Calculated properties

MACE-MPA-0 (machine-learned potential) predicts that HfZr2SiO8 (space group P-4m2) has an average volume per atom of 11 Å³/atom. DFT (r2SCAN) predicts that Ag5NiSn2 (space group Pmm2) has an average volume per atom of 18 Å³/atom.